When vanadium platinum silicide (VPt2Si3) in #26 (under biaxial strain of +3% in the (001) plane) is calculated with DFT (r2SCAN) (remark: doubtful), the energy difference ΔE with respect to the unstrained lattice is 27.60 meV per atom.
We ran MACE-MPA-0 (machine-learned potential) on GeSiO4 in #65 (+1% uniaxial strain parallel to [100]) and found that its energy difference ΔE with respect to the unstrained lattice is 1.209 meV per atom and its uniaxial stress (+ tensile, − compressive) is 4.329 GPa.
When GdYO2 in R3m (-1% biaxial strain in the (0001) plane) is calculated with MACE-MPA-0 (machine-learned potential), the energy difference ΔE with respect to the unstrained lattice is 2.138 meV per atom and the mean in-plane stress (negative in compression) is -1.804 GPa.
When Y3Si6N11 in #100 ((001) biaxial strain, ε∥ = +1%, ε⊥ = 0) is calculated with DFT (PBEsol), the energy difference ΔE with respect to the unstrained lattice is 2.687 meV per atom and the mean in-plane stress (negative in compression) is 3.761 GPa.
When NiSi2 in Fm-3m (+3% biaxial strain in the (001) plane) is calculated with GFN1-xTB (tight binding), the energy difference ΔE with respect to the unstrained lattice is 1.300 meV per atom and the mean in-plane stress (negative in compression) is 0.892 GPa.
We ran CHGNet 0.3.0 (machine-learned potential) on 4H-strontium manganite in #194 (+0.8% uniaxial strain parallel to [1-100]) (remark: not the ground state) and found that its energy difference ΔE with respect to the unstrained lattice is 0.285 meV per atom and its uniaxial stress (+ tensile, − compressive) is 0.958 GPa.
We ran PBE+D3(BJ) on Janus PtSSe in #156 (under biaxial strain of +2.4% in the (0001) plane) and found that its energy difference ΔE with respect to the unstrained lattice is 14.02 meV per atom and its mean in-plane stress (negative in compression) is 5.086 GPa.
When zirconium titanium oxide (ZrTi3O8) in #21 (under biaxial strain of +1.6% in the (010) plane) is calculated with PET-MAD-S 1.6+D3(BJ) (machine-learned potential), the energy difference ΔE with respect to the unstrained lattice is 5.265 meV per atom and the mean in-plane stress (negative in compression) is 4.374 GPa.
When cesium rubidium chloride (CsRbCl2) in #123 (under biaxial strain of +1% in the (001) plane) is calculated with PET-MAD-S 1.6 (machine-learned potential), the energy difference ΔE with respect to the unstrained lattice is 0.963 meV per atom and the mean in-plane stress (negative in compression) is 0.463 GPa.
When intermetallic GaAl in #164 (under biaxial strain of +1.2% in the (0001) plane) is calculated with PET-MAD-S 1.6 (machine-learned potential), the energy difference ΔE with respect to the unstrained lattice is 1.107 meV per atom and the mean in-plane stress (negative in compression) is 0.866 GPa.
We ran DFT (PBEsol) on SnSiO4 in #65 (+1% uniaxial strain parallel to [001]) and found that its energy difference ΔE with respect to the unstrained lattice is 1.100 meV per atom and its uniaxial stress (+ tensile, − compressive) is 3.623 GPa.
When Zr2Se3S in #8 (under biaxial strain of -0.5% in the (100) plane) is calculated with GFN1-xTB (tight binding) (remark: doubtful: it relaxed to a cell whose proportions differ from the given one's by over 8%), the energy difference ΔE with respect to the unstrained lattice is 0.363 meV per atom and the mean in-plane stress (negative in compression) is -0.500 GPa.
When MnReS4 in P-1 (-2.25% uniaxial strain along [001]) is calculated with PBE+D3(BJ), the energy difference ΔE with respect to the unstrained lattice is 6.143 meV per atom and the uniaxial stress (+ tensile, − compressive) is -5.049 GPa.
When CuPt-ordered GaInSb2 in #160 (under uniaxial strain of +2% in the [11-20] direction, other dimensions fixed) is calculated with AM05 (remark: doubtful: it includes the strain energy of another functional's geometry), the energy difference ΔE with respect to the unstrained lattice is 1.289 meV per atom.
When barium hafnium sulfide (Ba2HfS4) in #139 (under biaxial strain of +1.5% in the (100) plane) is calculated with PET-MAD-S 1.6 (machine-learned potential), the energy difference ΔE with respect to the unstrained lattice is 4.985 meV per atom and the mean in-plane stress (negative in compression) is 1.882 GPa.
We ran DFT (PBEsol) on a sheet of SnO2 (+2% uniaxial strain in its plane, at right angles to a shortest lattice vector) and found that its energy difference ΔE with respect to the unstrained lattice is 4.290 meV per atom and its 2D uniaxial stress σ (positive in tension) is 2.401 N/m.
We ran PET-MAD-S 1.6+D3(BJ) (machine-learned potential) on MgZn3O4 in P-43m (+3% uniaxial strain along [001]) and found that its energy difference ΔE with respect to the unstrained lattice is 1.911 meV per atom and its uniaxial stress (+ tensile, − compressive) is 1.854 GPa.
When GaIn2As2Sb in #44 (under biaxial strain of -0.75% in the (001) plane) is calculated with DFT (PBE), the energy difference ΔE with respect to the unstrained lattice is 0.788 meV per atom and the mean in-plane stress (negative in compression) is -0.546 GPa.
When rock-salt TiN in Fm-3m (-2% biaxial strain in the (001) plane) is calculated with MEAM (force field), the energy difference ΔE with respect to the unstrained lattice is 17.88 meV per atom and the mean in-plane stress (negative in compression) is -15.78 GPa.
When tetragonal silicon disulfide (-4.5% uniaxial strain parallel to [100]) is calculated with DFT (r2SCAN), the energy difference ΔE with respect to the unstrained lattice is 5.146 meV per atom and the uniaxial stress (+ tensile, − compressive) is -1.620 GPa.
We ran rigid-ion Morse (force field) on magnesium zinc oxide (MgZn6O7) in #12 (-1.2% uniaxial strain parallel to [010]) and found that its energy difference ΔE with respect to the unstrained lattice is 1.211 meV per atom and its uniaxial stress (+ tensile, − compressive) is -3.560 GPa.
We ran SevenNet-l3i5 (machine-learned potential) on BAlNP in #160 ((0001) biaxial strain, ε∥ = +2%, ε⊥ = 0) and found that its energy difference ΔE with respect to the unstrained lattice is 10.05 meV per atom and its mean in-plane stress (negative in compression) is 6.642 GPa.
When indium aluminum oxide (InAlO3) in #146 ((0001) biaxial strain, ε∥ = +2.25%, ε⊥ = 0) is calculated with DFT (PBEsol), the energy difference ΔE with respect to the unstrained lattice is 15.23 meV per atom and the mean in-plane stress (negative in compression) is 9.918 GPa.
We ran MACE-MPA-0 (machine-learned potential) on half-Heusler MnIrSb in #216 ((111) biaxial strain, ε∥ = +2.25%, ε⊥ = 0) and found that its energy difference ΔE with respect to the unstrained lattice is 16.65 meV per atom and its mean in-plane stress (negative in compression) is 5.881 GPa.